crystal, system, functional, remark, result
OH-terminated α-cristobalite SiO2(101) bearing 4.9 single Si–OH groups per square nanometer, "O atom (in C6H17HfN2O2; bonded to H, O and Hf; donating an H bond to O) of the adsorbed product of the step O-Hf(NEtMe)3* + H2O2 → O-Hf(NEtMe)2(OOH)* + HNEtMe (earlier: Hf(NEtMe)4 binds at O-H and loses NEtMe as HNEtMe), surface coverage 0.61 nm⁻²", PBEsol ΔSCF on r²SCAN+rVV10 geometries, "its lab check passed, but had no case like this; the product may have lower forms; less sure, as electrons probably drifted into a level that the hole pulls down", "O 1s binding energy (referenced to the vacuum level of the adsorbate-free surface, calibrated to one measured line) 538.91 eV; O 1s BE shift from the substrate signal 0.96 eV"
amorphous HfO2 with 6.7 OH per nm², "surface O atom (bonded to 3 Hf, and to In of the adsorbate; 2.5 Å below the adsorbate-free surface's top heavy atom) beside intact adsorbed InMe3, coverage 0.84 per nm²", HSE06 ΔSCF on r²SCAN+rVV10 geometries, "its lab check passed, but had no case like this; one small patch, and a learned potential made the glass", "O 1s binding energy (referenced to the vacuum level of the adsorbate-free surface, calibrated to one measured line) 534.38 eV; O 1s BE shift from the substrate signal 0.03 eV"
amorphous Al2O3 with 7.2 OH per nm², "O atom (bonded to H and S; donating an H bond to O) of intact adsorbed MeSO3H, coverage 0.90 per nm²", r²SCAN ΔSCF on r²SCAN+rVV10 geometries, "its lab check passed, but had no case like this; one small patch, and a learned potential made the glass; the surface is metastable, as it has a lower form; at best metastable, as a reacted form is lower", "O 1s binding energy (referenced to the vacuum level of the adsorbate-free surface, calibrated to one measured line) 538.61 eV; O 1s BE shift from the substrate signal 2.58 eV; O 1s BE shift from the substrate line (initial-state part only) 1.97 eV; final-state contribution to the O 1s core-level shift relative to the substrate peak 0.61 eV"